crystal & symmetry & case & theory & remark & result \\
\hline
TbBa$_2$SbO$_6$ & Fm$\bar{3}$m & - & DFT-r2SCAN & 4f levels left out & calculated VBM–CBM gap 4.71 eV \\
diniobium nitride & P$\bar{3}$m1 & - & DFT-r2SCAN & - & net magnetic moment μ 0.00 μB per atom \\
Sn$_3$Zr$_5$C(11$\bar{2}$0) surface & P6$_3$/mcm & - & DFT-PBEsol & - & E$_{vac}$ − E$_F$ 4.41 eV \\
SnIn$_2$ZnP$_4$ & I$\bar{4}$2m & - & r2SCAN+rVV10 & - & formation energy per atom -0.30 eV atom⁻¹ \\
Ag2ZnSnTe3S & Cm & neutral Zn vacancy & r2SCAN+rVV10 & - & change in net spin moment caused by a single vacancy 0.00 μB \\
Ba16LaAg8Sc7O32 & I4/mmm & (100) surface & DFT-r2SCAN & may be polar & γ$_{surf}$ 0.90 J m⁻² \\
AlCuPt$_2$ & P4/mmm & - & DFT-r2SCAN & - & bulk modulus B 218 GPa \\
Mo16Ru48O & P3m1 & no spin & DFT-r2SCAN & - & formation energy per atom 0.07 eV atom⁻¹ \\
Ru$_2$O$_5$(100) surface & C2/c & slab: large & BEEF-vdW, on RPBE's structures & - & S adsorption energy (BEEF-vdW) -1.38 eV \\
SnHf & P2$_1$3 & - & DFT-r2SCAN & - & formation energy per atom -0.29 eV atom⁻¹ \\
In$_8$BF$_{48}$As$_7$ & R$\bar{3}$ & - & DFT-HSE06 & - & calculated VBM–CBM gap 0.00 eV \\
ErFe₃Ge₂ & P6₃/mmc & - & DFT-r2SCAN & - & mass density 8.49 g/cm^3; decomposition energy (negative if stable) 21 meV atom⁻¹; electronic density of states at the Fermi level N(E$_F$) 0.58 per eV per atom \\
α-lithium iridate & - & neutral O vacancy, O-rich & DFT-r2SCAN & - & defect formation energy 3.31 eV \\
Pd$_2$Li$_2$H & P4/mmm & - & r2SCAN+rVV10 & - & shear modulus G 36 GPa; Young's modulus of elasticity 95 GPa \\
In2TeS2 & R3m & - & r2SCAN+rVV10 & - & net magnetic moment μ 0.00 μB per atom \\
PbSrSiO$_4$ & P2$_1$2$_1$2$_1$ & - & DFT-r2SCAN & - & mass density 6.26 g/cm^3; decomposition energy (negative if stable) -9 meV atom⁻¹; energy of cohesion 5.65 eV atom⁻¹ \\
Bi$_2$LuO$_4$Br & P4/mmm & - & r2SCAN+rVV10 & - & mass density 9.07 g/cm^3; decomposition energy (negative if stable) -62 meV atom⁻¹; energy of cohesion 4.99 eV atom⁻¹ \\
Zr$_3$Lu$_4$O$_{12}$ & P$\bar{1}$ & - & DFT-r2SCAN & - & formation energy per atom -3.82 eV atom⁻¹ \\
CaZr4N5 & I4/m & - & DFT-r2SCAN & - & mass density 6.39 g/cm^3; decomposition energy (negative if stable) 25 meV atom⁻¹; energy of cohesion 6.74 eV atom⁻¹; electronic density of states at the Fermi level N(E$_F$) 0.25 per eV per atom \\
Ti$_9$GeO$_{20}$ & C2/m & - & DFT-HSE06 & - & calculated band gap including spin-orbit coupling 3.35 eV \\
Ir$_2$CeB & P6$_2$22 & - & DFT-r2SCAN & - & mass density 13.74 g/cm^3; decomposition energy (negative if stable) 102 meV atom⁻¹; energy of cohesion 6.83 eV atom⁻¹; electronic density of states at the Fermi level N(E$_F$) 0.90 per eV per atom \\
ScBiS$_3$(001) surface & Pnma & against: InP & r2SCAN+rVV10 & - & ionization potential (semilocal DFT) 6.13 eV; semi-local DFT electron affinity (EA) 4.41 eV \\
molybdenum oxytrifluoride & Cmcm & - & HSE06+D3 & - & average volume per atom 13.1 Å^3/atom \\
CrCuAs$_2$Se$_6$(131) surface & C2 & - & r2SCAN+rVV10 & perhaps lowered by a distortion & γ$_{surf}$ 0.36 J m⁻² \\
PZT 50/50 & P4mm & neutral Pb vacancy, Pb-rich & DFT-r2SCAN & - & defect formation energy 4.48 eV \\
CdBiS$_2$Cl & Pnma & - & r2SCAN+rVV10 & - & mass density 5.93 g/cm^3; decomposition energy (negative if stable) -31 meV atom⁻¹; energy of cohesion 3.09 eV atom⁻¹ \\
GaCdCuS$_3$ & P$\bar{4}$ & - & DFT-HSE06 & - & calculated VBM–CBM gap 1.87 eV \\
Hf2Ta2C3 & C2/m & (001) surface, slab: large & RPBE & - & E$_{ads}$(F) from RPBE -2.36 eV \\
Mn$_2$Li$_2$O$_3$ & R$\bar{3}$m & - & r2SCAN+U & - & average volume per atom 9.7 Å^3/atom \\
Pt$_2$Ru$_3$Ta$_3$(112) surface & Pmmm & - & DFT-r2SCAN & - & γ$_{surf}$ 2.44 J m⁻² \\
Sr$_4$BaO$_5$ & R$\bar{3}$m & - & r2SCAN+rVV10 & - & formation energy per atom -2.99 eV atom⁻¹ \\
Pt$_3$NiSi$_4$(012) surface & P2$_1$/m & - & the study of adsorption in HSE06 (starting from r2SCAN's structures) & - & DFT-HSE06 adsorption energy of atomic hydrogen -0.87 eV; ΔE$_{ads}$(CH$_3$) at the HSE06 level -0.57 eV; difference in adsorption energy (H minus CH$_3$) at the HSE06 level -0.29 eV \\